First-principles data

VZrN2 in P3m1 / DFT (PBEsol) / average DOS within approximately ±0.4 eV of the Fermi level: 0.640 states/eV per atom
MoCr4Nb2Ta in Pmmm / hybrid DFT (HSE06) / average DOS within approximately ±0.2 eV of the Fermi level: 0.497 states/eV per atom / G_H: 67.59 GPa / Young's modulus E in the Hill approximation: 184.6 GPa / Poisson's ratio (Hill): 0.365 / longitudinal acoustic velocity (polycrystalline average): 5.712 km/s / transverse wave speed c_T in a polycrystalline solid: 2.632 km/s
NiSbO4 in I41md / MACE-MPA-0 (machine-learned potential) / frequency of the lowest Γ-point optical mode (negative values denote imaginary frequencies): 127.0 1/cm
GaCd3In4Zr8 in I4/mmm / DFT (r2SCAN) / E_form: -0.3 eV atom⁻¹
AlMn3Te6 in Pm, at 4.5 GPa / DFT (r2SCAN) / average DOS within approximately ±0.2 eV of the Fermi level: 0.382 states/eV per atom / degree of spin polarisation around E_F: 40.59 % / largest single-site spin moment (m_max): 3.624 μ_B
Al5Ti4Sc in P4/mmm / PET-OMat-S (machine-learned potential) / elastic stiffness c44: 104.0 GPa / Poisson's ratio (Hill): 0.261 / longitudinal acoustic velocity (polycrystalline average): 7.004 km/s / transverse wave speed c_T in a polycrystalline solid: 3.986 km/s / Debye temperature from elastic constants: 515.2 K
GaHg2CuS4 in C2 / DFT (PBEsol) / average volume per atom: 22 Å³ per atom
C6Br4O6Ru2 in C2/m, +2.4% shear strain between [100] and [010] / rVV10 (remark: doubtful) / m_e*: 3.28 m_0
GaSeBr7 in Pc, +2% uniaxial strain along [100] / GW (G0W0 from PBEsol) / calculated lowest direct band-gap energy E_dir: 3.833 eV
ditellurium iodide in C2/m / HSEsol / calculated lowest direct band-gap energy E_dir: 1.037 eV
ZrSn2Ge3Se12 in P1 / MACE-MPA-0 (machine-learned potential) (remark: without LO-TO splitting) / ω_max(Γ): 260 1/cm
Zn3Mg2S4Se in Imm2 / hybrid DFT (HSE06) / a-axis lattice constant: 3.921 Å / length of lattice vector b: 3.932 Å / length of lattice vector c: 27.88 Å / volumetric mass density: 3.492 g/cm^3 / mean nearest-neighbour (NN) spacing: 2.385 Å
SrNiO2 in Cmcm / hybrid DFT (HSE06) (remark: doubtful: it includes the strain energy of another functional's geometry) / E_form: -1.9 eV atom⁻¹
ordered Sn0.4375Ge0.4375Si0.125 in P3m1 / SevenNet-l3i5 (machine-learned potential) / bulk elastic modulus: 52 GPa
La4Al2O in I4/mmm, +3.6% shear strain between [110] and [001] / HISS / average DOS within approximately ±0.2 eV of the Fermi level: 0.469 states/eV per atom / E_strained − E_unstrained: 2.386 meV/atom / shear stress τ: 0.701 GPa
VTaMnGe in F-43m / DFT (PBEsol) / average DOS within approximately ±0.2 eV of the Fermi level: 1.244 states/eV per atom / mean carrier speed at the Fermi energy: 2.471 10⁵ m/s
MoPbBa2O6 in C2/m / DFT (r2SCAN) / E_form: -2.5 eV atom⁻¹
AlSiO3 in P-31m, -2% uniaxial strain along [1-100] / SevenNet-l3i5+D3(BJ) (machine-learned potential) / E_strained − E_unstrained: 4.152 meV/atom / uniaxial stress σ (positive in tension): -6.109 GPa
SnPtO4 in Cmmm / SevenNet-l3i5 (machine-learned potential) / frequency of the lowest Γ-point optical mode (negative values denote imaginary frequencies): 76.21 1/cm
Ga3Al3AgSr in P4mm, -1.5% biaxial strain in the (100) plane, other dimensions held / hybrid DFT (HSE06) / average DOS within approximately ±0.2 eV of the Fermi level: 0.237 states/eV per atom / E_strained − E_unstrained: 4.559 meV/atom / direction-averaged in-plane stress σ_ip (positive for tension): -2.473 GPa
GaIr3La4 in Pmm2, at 3 GPa / DFT (r2SCAN) / calculated E_g: 0.0 eV
C5H4Cl2OS2 in C2/c / DFT (LDA) (remark: doubtful: it includes the strain energy of another functional's geometry) / E_form: -0.3 eV atom⁻¹
NiNO2F6 in Cmmm, on the lattice of PtNO2F6 / rev-vdW-DF2 / net magnetic moment μ: 0.1 Bohr magnetons per atom
HfSe2I2 in P-1 / r²SCAN+D3(BJ) / average volume per atom: 32 Å³ per atom